{"compound": "Zn₂Ca₂Sr", "space_group": "C2/m", "method": "r2SCAN+SOC", "density of states N(E) averaged over approximately E_F ± 0.4 eV [states/eV per atom]": 0.804}
{"compound": "NiPtGe", "space_group": "P4/nmm", "system": "neutral point defect V_Ni, 24-atom cell", "method": "HSE", "density of states N(E) averaged over approximately E_F ± 0.4 eV [states/eV per atom]": 0.134}
{"compound": "Ta2MoN3", "space_group": "Pmc21", "method": "r2SCAN+SOC", "density of states N(E) averaged over approximately E_F ± 0.4 eV [states/eV per atom]": 0.411}
{"compound": "ZnNiBaGe₂", "space_group": "F222", "method": "HSE", "density of states N(E) averaged over approximately E_F ± 0.4 eV [states/eV per atom]": 0.392}
{"compound": "La3Y3ScSe8", "space_group": "R-3m", "system": "neutral Sc-on-La antisite, 30-atom cell", "method": "HISS", "density of states N(E) averaged over approximately E_F ± 0.4 eV [states/eV per atom]": 0.405}
{"compound": "Bi₂AuSb", "space_group": "R3̄m", "system": "neutral point defect V_Bi, 28-atom cell", "method": "GGA-PBEsol", "density of states N(E) averaged over approximately E_F ± 0.4 eV [states/eV per atom]": 0.490}
{"compound": "MoV₃Ta₂", "space_group": "R3̄m", "system": "point defect Nb_V, 1 in 12", "method": "HSE", "remark": "doubtful: the average over energy may be far from the value at the Fermi level itself, and can even change the other way", "density of states N(E) averaged over approximately E_F ± 0.4 eV [states/eV per atom]": 0.410}
{"compound": "Zn₆AgAu₈", "space_group": "R3̄", "method": "r²SCAN", "density of states N(E) averaged over approximately E_F ± 0.4 eV [states/eV per atom]": 0.265}
{"compound": "Ni₂Re₃Mn₃Y₄Si₈", "space_group": "I4̄2m", "method": "r²SCAN", "density of states N(E) averaged over approximately E_F ± 0.4 eV [states/eV per atom]": 0.517, "spin polarization near the Fermi level [%]": -13.39, "largest atomic spin magnetic moment [μB]": 3.464, "mixing enthalpy with respect to P4̄m2 Y₂Mn₃NiSi₄ and P4̄m2 Y₂Re₃NiSi₄ [meV atom⁻¹]": -20.27}
{"compound": "Al₇Ti", "space_group": "C2/m", "system": "point defect Nb_Ti, 1 in 9", "method": "HISS", "remark": "doubtful", "density of states N(E) averaged over approximately E_F ± 0.4 eV [states/eV per atom]": 0.377}
{"compound": "MoNb₅Ti₂", "space_group": "I4/mmm", "method": "r2SCAN+SOC", "density of states N(E) averaged over approximately E_F ± 0.4 eV [states/eV per atom]": 1.386}
{"compound": "La2Pt2Ge3", "space_group": "P21/m", "system": "Y substituting for La (9-fold site), 1 in 8", "method": "GGA-PBEsol", "density of states N(E) averaged over approximately E_F ± 0.4 eV [states/eV per atom]": 0.407}
{"compound": "PdRh₂Sb", "space_group": "I4/mmm", "system": "neutral point defect V_Sb, 32-atom cell", "method": "optB88-vdW", "density of states N(E) averaged over approximately E_F ± 0.4 eV [states/eV per atom]": 1.106}
{"compound": "Al₂CuMo₅", "space_group": "P4̄m2", "method": "HSE", "density of states N(E) averaged over approximately E_F ± 0.4 eV [states/eV per atom]": 0.431}
{"compound": "LaHfP2", "space_group": "R-3m", "system": "neutral La vacancy, 28-atom cell", "method": "MS-B86bl", "density of states N(E) averaged over approximately E_F ± 0.4 eV [states/eV per atom]": 0.293}
{"compound": "Mo3VSe7Te", "space_group": "P3m1", "system": "As substituting for Se (site 4 of 7), 1 in 21", "method": "r2SCAN+D3(BJ)", "density of states N(E) averaged over approximately E_F ± 0.4 eV [states/eV per atom]": 0.199, "spin polarization near the Fermi level [%]": 18.56, "net magnetic moment of the simulation cell (spin only) [μB]": 2.589, "largest atomic spin magnetic moment [μB]": 1.007}
{"compound": "HgAu₄Hf", "space_group": "C2/m", "method": "HSE", "density of states N(E) averaged over approximately E_F ± 0.4 eV [states/eV per atom]": 0.275}
{"compound": "LiBa2Fe2N3", "space_group": "C2/c", "system": "O substituting for N (6-fold site), 1 in 12", "method": "MS1", "density of states N(E) averaged over approximately E_F ± 0.4 eV [states/eV per atom]": 0.269, "spin polarization near the Fermi level [%]": 9.88, "net magnetic moment of the simulation cell (spin only) [μB]": 0.714, "largest atomic spin magnetic moment [μB]": 2.319}
{"compound": "NbTi₃N₄", "space_group": "Pm3̄m", "system": "point defect Bi_Nb, 1 in 4", "method": "r2SCAN+D3(BJ)", "density of states N(E) averaged over approximately E_F ± 0.4 eV [states/eV per atom]": 0.399}
{"compound": "NiPt₃La₄", "space_group": "Pmm2", "system": "neutral point defect Niᵢ, 32-atom cell", "method": "r²SCAN", "density of states N(E) averaged over approximately E_F ± 0.4 eV [states/eV per atom]": 0.708}
{"compound": "TaHfVC₃", "space_group": "P3m1", "system": "neutral point defect Vac_V (site 1 of 2), 48-atom cell", "method": "r²SCAN", "density of states N(E) averaged over approximately E_F ± 0.4 eV [states/eV per atom]": 0.307}
{"compound": "Au₃Ir₂Hf₃", "space_group": "P6̄2m", "system": "neutral point defect V_Ir, 24-atom cell", "method": "MS1", "density of states N(E) averaged over approximately E_F ± 0.4 eV [states/eV per atom]": 0.537}
{"compound": "Sr2AgCu3Sb4", "space_group": "P-4m2", "system": "neutral Sr vacancy, 40-atom cell", "method": "HSE", "density of states N(E) averaged over approximately E_F ± 0.4 eV [states/eV per atom]": 0.296}
{"compound": "Mg6Sc11MnSi12", "space_group": "Amm2", "method": "DFT-LDA", "density of states N(E) averaged over approximately E_F ± 0.4 eV [states/eV per atom]": 0.436, "spin polarization near the Fermi level [%]": 6.88, "largest atomic spin magnetic moment [μB]": 3.879}